crystal	symmetry	case	functional	result
tetragonal BaO9Sr2Ti3	P4/mmm, tetragonal	-	PBEsol	cell length a 3.922 angstrom; lattice parameter c 11.76 angstrom; crystal density 5.508 g cm⁻³; mean NN distance 2.114 angstrom
TiNiSi2	P4/mmm	-	PBEsol	cell length a 3.777 angstrom; lattice parameter c 3.501 angstrom; crystal density 5.412 g cm⁻³; mean NN distance 2.575 angstrom; distance from silicon to the closest atom in its first coordination shell 2.575 angstrom; longest Si–neighbour distance in the first coordination sphere 2.670 angstrom
orthorhombic C5HfTa2V2	Immm, orthorhombic	biaxial ε∥ = +1.6%, (010) plane	r2SCAN	cell length a 3.155 angstrom; cell length b 4.381 angstrom; lattice parameter c 15.69 angstrom; crystal density 10.76 g cm⁻³; mean NN distance 2.165 angstrom; distance from tantalum to the closest atom in its first coordination shell 2.188 angstrom
orthorhombic Nb3O8Ti	Immm, orthorhombic	biaxial ε∥ = -2%, (001) plane	r2SCAN	cell length a 5.822 angstrom; cell length b 6.593 angstrom; lattice parameter c 6.933 angstrom; crystal density 5.672 g cm⁻³; mean NN distance 1.955 angstrom; distance from titanium to the closest atom in its first coordination shell 1.935 angstrom
hexagonal BePbS2	P-6m2, hexagonal	-	rVV10	cell length a 3.621 angstrom; lattice parameter c 17.80 angstrom; crystal density 4.606 g cm⁻³; mean NN distance 2.370 angstrom
ZrW2MoN4	P2/m	-3% biaxial strain in the (001) plane	PBEsol	cell length a 4.830 angstrom; cell length b 2.797 angstrom; lattice parameter c 5.864 angstrom; crystal density 12.81 g cm⁻³; mean NN distance 2.152 angstrom; distance from zirconium to the closest atom in its first coordination shell 2.215 angstrom
CsBa	C2/m	-1% uniaxial strain along [010]	PBEsol	cell length a 9.467 angstrom; cell length b 28.08 angstrom; lattice parameter c 4.594 angstrom; crystal density 2.939 g cm⁻³; mean NN distance 4.480 angstrom; distance from cesium to the closest atom in its first coordination shell 4.406 angstrom
trigonal Li2O8V3Zn	P31c, trigonal	-	PBE+U	cell length a 5.903 angstrom; lattice parameter c 9.792 angstrom
monoclinic C5GeSi4Sn2	Pm, monoclinic	under uniaxial strain of +2.4% in the [100] direction	r2SCAN	cell length a 4.706 angstrom; cell length b 3.168 angstrom; lattice parameter c 10.78 angstrom; crystal density 4.987 g cm⁻³; mean NN distance 1.992 angstrom; distance from tin to the closest atom in its first coordination shell 2.121 angstrom
monoclinic ordered Sn0.25Ge0.625Si0.125	Pm, monoclinic	under uniaxial strain of +3% in the [100] direction	PBEsol	cell length a 7.394 angstrom; cell length b 4.096 angstrom; lattice parameter c 13.53 angstrom; crystal density 5.096 g cm⁻³; mean NN distance 2.504 angstrom; distance from germanium to the closest atom in its first coordination shell 2.451 angstrom
Sn2CGe	P3m1	+1% uniaxial strain along [0001]	PBE	cell length a 3.944 angstrom; lattice parameter c 6.780 angstrom; crystal density 5.854 g cm⁻³; mean NN distance 2.355 angstrom; distance from germanium to the closest atom in its first coordination shell 2.577 angstrom; longest Ge–neighbour distance in the first coordination sphere 2.709 angstrom
trigonal Al2C2Cr3Ti	P3m1, trigonal	-	PBEsol	cell length a 2.869 angstrom; lattice parameter c 12.84 angstrom; crystal density 5.114 g cm⁻³; mean NN distance 2.139 angstrom